Computed values

formula & space group & theory & energy of formation [eV/atom] \\
\hline
Ga$_{2}$MgTe$_{2}$Se$_{2}$ & C2 & HSEsol & -0.74 \\